Simulation summary

rhombohedral bismuth triselenide (space group R-3m, no. 166), Ti_i / r2SCAN+rVV10 with HSE06 band edges (remark: a lower state may be missing; a further charge may be stable; this method missed its lab check) / lowest stable charge 1 e
Sn at the coincidence interface of Mo(001) with TiN(001), substituting for Mo 1.2 Å from the interface plane, one solute atom per 0.79 nm², matched at 8:9 surface cells, rotated by 45°, TiN strained by -0.7% and -0.7% / r²SCAN (remark: not checked against measurements; an idealized interface, with no sites tried inside the TiN) / segregation energy from a substitutional site in bulk Mo (negative if bound) -0.73 eV
sapphire (Al2O3), Bi on Al's site, net spin 0 μB at charge +2 and 1 μB at charge +1 / HSE06 + one-dimensional multiphonon theory (remark: depends on where the coupling is taken; such values missed their lab check badly, and real capture can be far faster) / direct multiphonon capture cross-section at 300 K (hole capture at charge +1) 1.5e-20 cm² / direct multiphonon capture cross-section at 150 K (hole capture at charge +1) 9.4e-22 cm² / direct multiphonon capture cross-section at 450 K (hole capture at charge +1) 8.4e-20 cm² / direct multiphonon capture coefficient at 300 K (hole capture at charge +1) 1.2e-13 cm³/s / activation energy of the capture cross-section near 300 K (hole capture at charge +1) 0.11 eV
alpha-quartz silicon dioxide (space group P3221, no. 154), nearest-neighbor Sn_Si–Ga_Si pair, charge 0, spin 1/2, about C1 symmetry, nucleus: Si with 4 O at 1.59 to 1.62 Å, 3.34 Å from the atom with the most spin / PBEsol on HSE06 geometries / net spin on the atom (in its Voronoi cell) -0.001 electrons
amorphous Ta2O5 with 4.7 OH groups/nm², O atom (in C3H7AlO; bonded to C and Al) of the adsorbed product of the step O-H* + O-AlMe(OiPr)* → (O)2Al(OiPr)* + CH4 (earlier: AlMe2(OiPr) monomer binds at O-H and loses Me as CH4), adsorbed at an areal density of 0.79/nm² / HSE06 ΔSCF on r2SCAN+rVV10 geometries (remark: not checked against measurements; one small patch, and a learned potential made the glass; the surface is metastable, as it has a lower form; the product may have lower forms) / core-level O 1s binding-energy shift (relative to O bonded to C and Al in gaseous AlMe2(OiPr)) -0.64 eV
beta-gallia, Pd_Ga, charge 0, spin 1/2, on the Ga site with 6 O at a mean 2.00 Å, about C1 symmetry, nucleus: Pd with 6 O at 2.00 to 2.23 Å, part of the defect and with the most spin / HSE06 (remark: transition-metal guests' couplings missed their lab check; the orbital term is left out, and may be large) / axial ¹⁰⁵Pd hyperfine coupling b (A∥ = a + 2b) -38.2 MHz
second transition state in the aqueous cleavage of the Ge-Si bond of GeH(SiH3)2-SiH3 (a cluster model of SiGe) by F⁻ with NH4⁺, 3 further explicit waters, etchant at 1 mol/L, its parts already together, direct path with no adduct; at this point: H transfer / B3LYP-D4/C-PCM / Ge-Si distance (bond to the leaving group) 4.191 Å / magnitude of the imaginary frequency 895 cm-1
underdense amorphous InGaZnO4 of density 4.75 g/cm³, Zn atom (neighbours O at 1.90, 1.93 and 1.97 Å; H at 1.82 Å; nearest metal Zn at 2.80 Å; 1.82 Å from the defect) at an O vacancy holding two H (charge 0; as two H on metals; the missing O was bonded to 1 In and 3 Zn; nearest metals Zn at 1.8 Å, In at 1.9 Å, Zn at 2.0 Å, Zn at 3.2 Å and Zn at 3.2 Å) / LAK ΔSCF on r2SCAN geometries (remark: not checked against measurements; a learned potential made the glass; includes a lasting rearrangement of the glass) / core-level Zn 2p binding-energy shift (relative to its element's mean in the defect-free film) 0.16 eV
GaN (gallium(III) nitride) (space group F-43m, no. 216) / r²SCAN / lattice constant a 4.504 Å; vs expt.: a = 4.52 Å (3C, 298 K)
interstitial C atom close to the interface between SiO2 and 4H-SiC(11-20), 0.7 Å from interface 2 on the a-SiO2 side, q = +2: 1 C + 1 O neighbours, q = -2: 1 O + 2 Si neighbours / HSE06 (remark: one site in one model; a metastable level; includes a wider rearrangement of the stack; this method missed its lab check) / transition level above valence band of 4H-SiC (+2/+1) 1.72 eV / transition level below conduction band of 4H-SiC (+2/+1) 1.41 eV / transition level above valence band of amorphous SiO2 (+2/+1) 3.84 eV / transition level below conduction band of amorphous SiO2 (+2/+1) 3.63 eV / transition level above valence band of 4H-SiC (+1/0) 0.34 eV / transition level below conduction band of 4H-SiC (+1/0) 2.80 eV
Ir(111), with a quarter layer of O in fcc hollows (2×2), surface Ir atom (bonded to O and 9 Ir, and to Ti of the adsorbate; 1.2 Å below the adsorbate-free surface's top heavy atom; one of 2 alike) beside reacted TiI4 (split into I3Ti (on Ir and O) and I (on Ir)), coverage 0.98 per nm² / PBEsol ΔSCF on r2SCAN+rVV10 geometries (remark: its lab check passed, but had no case like this; other products may be lower) / core-level Ir 4f7/2 binding energy (from the Fermi level, calibrated to one measured line) 60.64 eV / core-level Ir 4f7/2 binding-energy shift (relative to the substrate's own line) -0.17 eV
rutile SnO2, Re on Sn's site, net spin 1 μB at charge +2 and 2 μB at charge +1 / HSE06 (remark: such barriers missed their lab check, and real ones can be far lower) / classical capture barrier from the configuration-coordinate curves (electron capture at charge +2) 0.02 eV / Marcus capture barrier (electron capture at charge +2) 0.02 eV / classical capture barrier from the configuration-coordinate curves (hole capture at charge +1) 0.25 eV / Marcus capture barrier (hole capture at charge +1) 0.27 eV
fluorinated monoclinic ZrO2(-111), with 18.0 F per nm², reaction Zr(hfac)* + 3 F* → Zr vacancy + ZrF3(hfac)(g) at a top Zr atom (originally bonded to 6 F; already out on the surface, 6.4 Å from its lattice site), in a rebuilt form of the surface, 1.33 nm² cell / rev-vdW-DF2//r2SCAN+rVV10 (remark: not checked against measurements; the surface has many rebuilt forms, and lower ones may exist; the surface is metastable, as it has a lower form) / desorption energy of the etch product 2.25 eV
2-atom Sn cluster on β-Si3N4(10-10) with 4.5 NH2 and 4.5 NH per nm², lowest-energy geometry found, no chemical reaction with the support / rev-vdW-DF2 (remark: the same calculation in r2SCAN+rVV10 missed its lab check; may include a change of the surface itself) / binding energy per atom against isolated adatoms (positive if bound) 0.77 eV / energy to detach one atom as an isolated adatom 1.54 eV
wurtzite BeO (space group P63mc), interstitial H, net spin 0 μB at charge +1 and 1 μB at charge 0, in a metastable form at charge +1 / r²SCAN (remark: one charge is never the lowest (negative U); such values missed their lab check) / relaxation energy (charge +1, from the geometry of charge 0) 3.70 eV
reaction WOCl4(g) → W(s) + 2 Cl2(g) + 1/2 O2(g) / CCSD(T) with measured sublimation enthalpies / reaction enthalpy at 298 K 7.03 eV
amorphous gallium zinc oxide with an atomic Ga:Zn ratio of 1:1, O atom (bonded to 1 Ga and 2 Zn; 3.00 Å from the defect) at interstitial H (charge +1; as a hydroxyl; nearest metals Zn at 2.2 Å, Zn at 2.5 Å, Ga at 2.7 Å, Zn at 2.7 Å and Ga at 2.8 Å) / HSE06 on r2SCAN geometries (remark: such values missed their lab check; a learned potential made the glass; includes a lasting rearrangement of the glass) / quadrupole coupling C_Q of ¹⁷O 4.94 MHz
Mn in place of one Ti atom 0.2 Å below the TiN(100) surface / BEEF-vdW on rescaled rev-vdW-DF2 geometries (remark: the same calculation in rev-vdW-DF2 missed its lab check on pure metals) / substitution energy (Mn taken from a free Mn atom, Ti returned to solid Ti) -0.51 eV / segregation energy (from the like site 4.2 Å deep, negative if this site is favored) -0.36 eV
CH3CH* dissociation into CH3* and CH* on Rh(100) / rev-vdW-DF2 (remark: this method missed its lab check) / activation barrier from the adsorbed reactant 0.94 eV
amorphous indium gallium oxide with an atomic In:Ga ratio of 2:1, O atom (bonded to 3 In and 1 Ga; 3.21 Å from the defect) at an O vacancy (charge 0; the missing O was bonded to 2 In and 1 Ga; nearest metals Ga at 1.5 Å, In at 1.9 Å, In at 2.4 Å, In at 3.2 Å and Ga at 3.3 Å) / r²SCAN (remark: not checked against measurements; a learned potential made the glass; with the core hole its sign may differ) / initial-state O 1s binding-energy shift (relative to its element's mean in the defect-free film) 0.13 eV / initial-state O 1s binding-energy shift (relative to the same atom without the defect) 0.01 eV
ZrO2 (polar orthorhombic, No. 29) doped with Ba and Ta on 6.25% and 12.5% of the cation sites respectively, cell relaxed to zero stress, single Zr26Ta4Ba2O64 SQS, all units switched together via the tetragonal structure / r²SCAN (remark: not checked against measurements) / switching barrier 27.1 meV per formula unit / energy of the reversed state relative to the start, with the dopants left in place -17.1 meV per formula unit / spontaneous polarization (half the charge switched along c) 48.2 μC/cm²
aqueous-phase rupture of the Si–N linkage in Si(CH3)2(NH2)-NHSiH3, a cluster mimicking SiCN, by a pair of HF molecules, 3 additional explicit water molecules, 1 M preassociated etchant, associative pathway / LC-ωPBE-D3(BJ)/SMD//B3LYP-D4 (remark: this method missed its lab check) / Gibbs energy of the reactant complex relative to the separated reactants (25 °C) -23.8 kJ/mol / Gibbs energy of the first transition state relative to the separated reactants (Si-F forms and H transfer, 25 °C) 11.3 kJ/mol / Gibbs energy of the first intermediate relative to the separated reactants (adduct, 25 °C) -28.2 kJ/mol / Gibbs energy of the second transition state relative to the separated reactants (2 H transfers, 25 °C) -10.9 kJ/mol / Gibbs energy of the second intermediate relative to the separated reactants (adduct, 25 °C) -38.7 kJ/mol / Gibbs energy of the third transition state relative to the separated reactants (Si-N breaks, 25 °C) -11.2 kJ/mol
reaction ZrCp2Cl* + Al(CH3)3Cl* → Zr(CH3)Cp2Cl* + Al(CH3)2Cl* on Al-terminated D023-ZrAl3(110) / harmonic transition-state theory on optB88-vdW//rev-vdW-DF2 (remark: the same calculation in rev-vdW-DF2 missed its lab check on barriers; a lower minimum lies just before the saddle; only an estimate, as no saddle converged) / log10 of the forward rate constant in s⁻¹ (200 °C, per site at unit coverages) 0.3 / log10 of the forward rate constant in s⁻¹ (300 °C, per site at unit coverages) 2.4 / log10 of the forward rate constant in s⁻¹ (400 °C, per site at unit coverages) 3.9
hydroxylated wurtzite ZnO(0001) surface with 5.6 OH per nm² in bridge sites, O atom (in HOZn; bonded to H and Zn, and to Zn of the surface) of the adsorbed product of the step O-ZnEt* + OH → O-Zn(OH)* + Et (earlier: ZnEt2 binds at O-H and loses Et as C2H6), adsorbed at an areal density of 0.92/nm² / r2SCAN ΔSCF on r2SCAN+rVV10 geometries (remark: not checked against measurements; the slab has an unscreened polarization field; the product may have lower forms) / core-level O 1s binding-energy shift (relative to O bonded to 2 H in gaseous H2O) -5.10 eV / initial-state part of the O 1s shift (relative to O bonded to 2 H in gaseous H2O) -1.73 eV / final-state (screening) part of the O 1s shift (relative to O bonded to 2 H in gaseous H2O) -3.37 eV